{"compound": "low quartz (silicon(IV) oxide)", "system": "S-S pair (S_O–S_O), charge state 0", "method": "r2SCAN", "remark": "such values missed their lab check", "initial-state ΔBE(O 1s) vs. defect-free crystal (single atom at r = 5.2 Å from defect center) [eV]": -0.08}